First-principles data

a free-standing (100) film of 6 cation layers cut from polar orthorhombic (Pca21) ZrO2, polar axis c, with 4 H2O taken up on each face per 26 Å² cell by PBEsol on r²SCAN+rVV10 geometries (remark: the same calculation in r2SCAN+rVV10 missed its lab check; the bare film is only metastable) => ΔE per adsorbed H2O with respect to the clean film (negative when adsorption is favored) -1.014 eV
free-standing (111) slab of polar orthorhombic (Pca21) HfO2 with 5 cation layers, polar c axis, 1 O replaced by N on the positive surface and as many H⁺ adsorbed on the negative surface per 45 Å² cell by PBEsol on r²SCAN+rVV10 geometries (remark: not checked against measurements) => total-energy change from the pristine slab per charge pair introduced at the surfaces, with NH3 as reactant and H2O as product (negative = exothermic) 0.273 eV